DFT results

[r2SCAN+rVV10] C₄H₈CuN₂O₆ in #14: average N vibrational frequency ω_av = 623 cm⁻¹, average H vibrational frequency ω_av = 1678 cm⁻¹, average Cu vibrational frequency ω_av = 204 cm⁻¹, average C vibrational frequency ω_av = 902 cm⁻¹, average O vibrational frequency ω_av = 481 cm⁻¹
[r2SCAN with spin–orbit coupling] Ag₆Te₂Se in #12, n-type carriers (remark: The undoped crystal's own electrons and holes change the coefficient by 10 μV/K or more up to 10¹⁸ per cm³ at 300 K, up to 10¹⁹ at 600 K and up to 10¹⁹ at 900 K, and the second set's often at heavier doping and lower temperature too. Those values hang on the gap, and on giving electrons and holes the same relaxation time. r2SCAN usually makes a gap too narrow. HSE06 gives these bands a gap of 0.07 eV): largest ratio of power factor to scattering time at 300 K = 6.2 ×10¹⁰ W/(m K² s), largest ratio of power factor to scattering time at 600 K = 24 ×10¹⁰ W/(m K² s), largest ratio of power factor to scattering time at 900 K = 48 ×10¹⁰ W/(m K² s)
[r²SCAN] NaCrSe₂ in #166, temperature: 600 K: median mean free path of heat-carrying phonons = 9.2 nm, median v_g (heat carriers) = 2.3 km s⁻¹, thermal-conductivity-weighted median phonon lifetime = 4.0 ps
[r²SCAN] Hf2TiO6 in P42/mnm, at 600 K: force from third-order IFCs as % of that from second-order IFCs at classical thermal displacements = 20, percentage share of four-phonon interactions in the scattering of heat-conducting phonons = 22, percentage contribution of tunneling to thermal conductivity = 24